Computed values

Crystal; Case; Method; Remark; Result
CH₃CCHCCH₃(ads) on IrAl(110) with Al/Ir termination; -; RPBE//rev-vdW-DF2; the same calculation in rev-vdW-DF2 missed its lab check; formation energy (against CH4(g) and H2(g)) 5.37 eV
CH3NC(CH3)NCH adsorbed on Ru(10-15); -; RPBE//rev-vdW-DF2; the same calculation in rev-vdW-DF2 missed its lab check; formation energy (against CH4(g), NH3(g) and H2(g)) 5.40 eV
CH2NCH adsorbed on Ni/Si-terminated NiSi(010) (axes b < a < c); -; RPBE//rev-vdW-DF2; the same calculation in rev-vdW-DF2 missed its lab check; formation energy (against CH4(g), NH3(g) and H2(g)) 3.02 eV
substitutional N at the O site in amorphous InGaZnO₄ quenched at 270 K/ps; EF = E_CBM, chemical potentials from ½N₂ and ½O₂, O site with bonds of 1.84 Å to Ga, 1.98 and 2.15 Å to Zn and 2.20 Å to In before substitution; r²SCAN; "a learned potential made the glass; not checked against measurements, and a related check on crystals missed; a single hole may be bound too weakly; one site in one model"; formation energy (charge 0) 4.57 eV
interstitial H near the interface of amorphous HfO2 on amorphous InGa3Zn2O8; 6.3 Å into the amorphous InGa3Zn2O8 from interface 1, bonded to 1 O at charge +1, bonded to 1 Ga + 1 Zn at charge -1, Fermi level at the VBM of amorphous InGa3Zn2O8, against H2 molecules; HSE06; "one site in one model; not checked against measurements"; formation energy (charge -1) 3.86 eV
oxygen vacancy in amorphous In–Ga–O (In:Ga = 2:1); averaged over 9 sites, each O site surrounded by 2 In + 1 Ga, Fermi level at the conduction band minimum, referenced to ½O₂; HSE06; "a learned potential made the glass; not checked against measurements"; formation energy (charge +2) 2.30 eV
c-C(CHC)CCCHCH/Rh(211); -; RPBE//rev-vdW-DF2; the same calculation in rev-vdW-DF2 missed its lab check; formation energy (against CH4(g) and H2(g)) 9.90 eV
SiCH₃ on C/Mo(110) at an C precoverage of 12.5 atoms/nm²; slab cell with a surface area of 1.12 nm²; RPBE//rev-vdW-DF2; "the same calculation in rev-vdW-DF2 missed its lab check on clean surfaces; the surface itself rearranges; the layer rearranges into a lower form than its reference; the layer has a lower arrangement that the search missed; may include a further rebuilding of the surface"; "formation energy (against CH4(g), SiH4(g) and H2(g)) -0.98 eV; change in adsorption energy from the clean surface (positive if weaker) -0.08 eV"
CHCHCHC on Si-terminated Mo₃Si(110); -; rev-vdW-DF2; this method missed its lab check; formation energy (against CH4(g) and H2(g)) 4.35 eV
flake-C13 adsorbed on Ir(111); flake-C13: three fused rings of six bare carbon atoms, around one that they share; RPBE//rev-vdW-DF2; the same calculation in rev-vdW-DF2 missed its lab check; formation energy (against CH4(g) and H2(g)) 25.42 eV
an O vacancy holding one H in amorphous In-Ga-Zn oxide (In:Ga:Zn = 5:1:3); mean over sites, Fermi level at the conduction band minimum, against ½O2 and ½H2; HSE06 (relaxed in HSE06); "a learned potential made the glass; not checked against measurements; some of its traps are shallow in r2SCAN, and may ionise in a larger cell"; formation energy (charge -1) 4.86 eV
cyclo[CH(Si)CHCHCHCH] adsorbed on Si/Ti-terminated Ti5Si3(0001); -; RPBE//rev-vdW-DF2; "the same calculation in rev-vdW-DF2 missed its lab check; its magnetic state may differ from rev-vdW-DF2's; the program warned about an electronic state; some starts fell apart, so it may be short-lived"; formation energy (against SiH4(g), CH4(g) and H2(g)) 6.56 eV
Mo(CO)₂ adspecies on the Si termination of tetragonal MoSi₂(112); -; optB88-vdW//rev-vdW-DF2; the same calculation in rev-vdW-DF2 missed its lab check; formation energy (against Mo(s), CH4(g), H2O(g) and H2(g)) 2.10 eV
two H trapped at one O vacancy in amorphous Ga–Zn–O with an Ga:Zn cation ratio of 5:1; averaged over sites, EF = CBM, ½O₂ and ½H₂ references; HSE06 (relaxed in HSE06); "a learned potential made the glass; not checked against measurements"; "formation energy (charge +2) 4.35 eV; formation energy (charge 0) 4.06 eV"
CH3CH2CH2 adsorbed on Al/Ni-terminated NiAl(110); -; optB88-vdW//rev-vdW-DF2; the same calculation in rev-vdW-DF2 missed its lab check; formation energy (against CH4(g) and H2(g)) 2.03 eV
CH₂CH bound to the Si-terminated (210) face of TiSi (unit cell with b < c < a); -; rev-vdW-DF2; this method missed its lab check; formation energy (against CH4(g) and H2(g)) 1.67 eV